formula, symmetry, system, experiment, theory, remark, result
Zn4TeSSe2, Pm, -, -, DFT (PBEsol), -, electron effective mass 0.11 electron masses
Co3Ir3Mo2, P-6m2, "tungsten on the molybdenum site (site 1 of 2), sublattice concentration 1/6", -, DFT (PBEsol), -, density of states within about 0.4 eV of the Fermi level 0.792 states/eV per atom; spin polarisation near the Fermi level 3.76 %; net spin moment of the cell 4.527 μB; largest spin moment on one atom 0.582 μB
Ti2AlN, P63/mmc, "(10-10) surface, 7.7 Å film", -, DFT (r2SCAN), -, mean distance to the nearest neighbour 2.205 Å; distance between the film's outermost nuclei 6.969 Å; shortest distance between two atoms 2.018 Å
ZnLa4Mg3, P4/mmm, "neutral zinc monovacancy, 32 atoms per supercell", -, DFT (r2SCAN), -, mean outward shift of the defect site's first shell of neighbours -0.050 Å; largest shift of a host atom 0.129 Å
CaLaRh2, P4/mmm, "neutral Ca vacancy, 32-atom cell, from the pure elements", -, DFT (PBEsol), -, formation energy 2.67 eV
Sb3Se4, -, nanosheet, -, hybrid DFT (HSE06), doubtful, density of states within about 0.4 eV of the Fermi level 0.290 states/eV per atom
AlCaAsO(11-20) slab, P63mc, 3.9-Å-thick slab, -, DFT (LDA), -, ionization energy 4.92 eV
Ni3Ge, I4/mmm, -, -, DFT (PBEsol), -, density of states within about 0.2 eV of the Fermi level 0.676 states/eV per atom; mean Fermi velocity 3.591 10⁵ m/s
Ca3STe2(11-20) slab, P-3m1, 6.4-Å-thick slab, -, DFT (PBEsol), -, surface energy 0.76 J/m²
Na3H2I(010) slab, Immm, 9.4-Å-thick slab, -, HISS, doubtful: it includes the strain energy of another functional's geometry, surface energy 0.23 J/m²
Hf2S2SeTe, Pm, "sheet, 1 layer", -, r2SCAN+D3(BJ), -, electron affinity 5.04 eV
MgLi2GeTe4, I-4, "neutral germanium monovacancy, 32-site supercell, all Δμ = 0 relative to the elemental phases", -, DFT (r2SCAN), -, formation energy 2.89 eV
PdNi3Ba2P8, P-4m2, -, -, DFT (PBEsol), -, highest zone-centre vibration of the computed cell 470.3 cm⁻¹
MnCo2Ge, Fm-3m, "As substituting for Mn, 25% As", -, LDA+SOC, -, "density of states within about 0.4 eV of the Fermi level 0.674 states/eV per atom; net spin moment of the cell 17.85 μB; largest spin moment on one atom 3.086 μB; largest orbital moment on one atom, in size 0.035 μB"
Ga3TeSeS, -, "aluminum on the gallium site (next to 1 Ga, 1 S and 2 Te) in a sheet, Al doping level: 5.56%", -, DFT (r2SCAN), doubtful, ionization energy 5.51 eV
SiSe2 (silicon diselenide), P21/c, "beryllium on the silicon site (site 2 of 2), sublattice concentration 1/8", undoped SiSe2 (phase not stated): band gap 2.4 eV, HISS, -, calculated widest gap near the Fermi level 2.702 eV; calculated gap between filled and empty levels 2.702 eV
Al2Ga5Sb7, P1, "lead on the gallium site (site 1 of 3), sublattice concentration 1/10", -, r2SCAN+SOC, doubtful: it includes the strain energy of another functional's geometry, substitution energy 1.33 eV
BaTiO3, C2221, "Na substituting for Ba (site 2 of 2), 1 in 6", -, DFT (r2SCAN), -, lattice constant a 5.736 Å; lattice constant b 9.876 Å; lattice constant c 14.05 Å; mean distance from the doped site to its 12 nearest neighbours 2.911 Å; change in volume per atom -0.368 %
TiGeO4, P21212, "silicon on the germanium site, sublattice concentration 1/8", -, DFT (PBEsol), doubtful: the cell isn't fully relaxed, substitution energy -2.74 eV
TaTi2B6, P-31m, "neutral boron monovacancy, 27-site supercell, all Δμ = 0 relative to the elemental phases", -, PET-OMat-S (machine-learned potential), -, formation energy 2.19 eV
CaLaPTe, R3m, "(11-20) surface, 15.1 Å film", -, DFT (LDA), -, electron affinity 3.51 eV
CaCu6Si2, P4/mmm, "Pb substituting for Si, 1 in 8", -, HISS, -, density of states within about 0.4 eV of the Fermi level 0.220 states/eV per atom
InMoNb14, P4/mmm, "neutral niobium monovacancy (site 5 of 5), 32-site supercell, all Δμ = 0 relative to the elemental phases", -, DFT (r2SCAN), -, formation energy 2.83 eV
AuRuNb6, Pm-3, "silver on the gold site, sublattice concentration 1/4", -, hybrid DFT (HSE06), -, substitution energy 1.40 eV